Calculated properties

Compound & Symmetry & Case & Theory & Remark & Result \\
\hline
Ru (ruthenium) & P63/mmc & substitutional-interstitial Ta-N pair (Ta on the Ru site), supercell with 96 lattice sites & DFT-r2SCAN & - & Ta–N separation in the most stable configuration found 2.05 Å \\
C dangling bond (backed by three Si, a C adatom over a second-layer C) with added F near the interface of nitrided SiO2 on the polar faces of 4H-SiC & - & 0.4 Å into nitrided a-SiO2 from interface 1 (Si-face 4H-SiC(0001)/SiO2) & DFT-HSE06 & one site in one model & net magnetic moment (spin only) in charge state +2 0.00 μ_B; closest-neighbor bond length of the F atom, to C, charge state +2 1.383 Å; IAO charge of the F atom, charge state +2 -0.28 e \\
Ga2O3 in the amorphous state & - & O atom (bonded to 3 Ga; 2.91 Å from the defect) (the higher in coupling of 2 such) at interstitial H (charge -1; as H on metal; nearest metals Ga at 1.5 Å, Ga at 2.5 Å, Ga at 2.8 Å, Ga at 3.2 Å and Ga at 3.4 Å) & LAK on r2SCAN geometries & such values missed their lab check; a learned potential made the glass; usually not the lowest form at this charge & NQCC C_Q for ¹⁷O 5.19 MHz \\
diamond(001)-2×1 with H on all other surface sites & - & reaction SiH2(g) → SiH2* (addition to dangling bonds; the Si atom bridges the two sites) at the two atoms of one dimer (bare C and bare C), 1.01 nm² supercell & RPBE//r2SCAN+rVV10 & not checked against measurements; a structure isn't fully relaxed & product energy referenced to the separated reactants -3.19 eV \\
Al4Sb3As & P-43m & interstitial Fe, an ordered alloy & r2SCAN+rVV10 & a lower state may be missing & unpaired-electron count n_unp at a net charge of +1 3; unpaired-electron count n_unp at a net charge of 0 2; μ_Fe in the PAW sphere at defect charge state q = +1 2.82 μ_B; μ_Fe in the PAW sphere at defect charge state q = 0 2.30 μ_B \\
oxygen vacancy near the interface between Al2O3 and In-terminated InP(001) & - & 0.7 Å into the amorphous Al2O3 from interface 2, the lower cation-terminated (001) face of InP against Al2O3, at a site bonded to 2 Al + 1 In & DFT-HSE06 & one site in one model & net magnetic moment (spin only) in charge state +2 0.00 μ_B; shortest distance between neighboring atoms across the vacancy, Al-In, charge state +2 3.46 Å \\
amorphous In-Ga-Zn oxide (In:Ga:Zn = 4:1:1) & - & In atom (bonded to 6 O at 2.07 to 2.61 Å), defect-free, quenched sample 6 & r2SCAN with semicore states & such values missed their lab check, which had only other elements; a learned potential made the glass & ¹¹⁵In quadrupolar coupling constant C_Q -388 MHz \\
hydroxylated α-cristobalite SiO2(101) with 4.9 single silanols per nm² & - & reaction O-Ni(EtCp)* + H2O → O-Ni(OH)* + EtCpH (co-reactant's ligand exchange; following O-H* + Ni(EtCp)2 → O-Ni(EtCp)* + EtCpH; the grafted Ni is bonded to one O and one OH of the surface), 1.63 nm² supercell & transition-state theory on r2SCAN+rVV10 & this method missed its lab check on barriers; a lower path may exist; the products lie above the transition state & log10 k (s⁻¹) for barrier crossing from the adsorbed state, 300 °C 3.7; log10 k (s⁻¹) for barrier crossing from the adsorbed state, 400 °C 5.1 \\